DFT results

a-InGaZnO4 (low density, 5.53 g/cc), O atom (bonded to 1 In, 1 Ga and 1 Zn; 3.41 Å from the defect) at interstitial H (charge -1; as a hydroxyl; nearest metals Ga at 2.3 Å, Zn at 2.6 Å, In at 2.8 Å, In at 2.8 Å and Zn at 2.9 Å) by LAK on r²SCAN geometries (remark: such values missed their lab check; a learned potential made the glass; it may ionize in a larger cell; metals trap two of the electrons, and in HSE06 such forms are almost never as stable as charge +1; includes a lasting rearrangement of the glass) → quadrupole coupling C_Q of ¹⁷O 5.60 MHz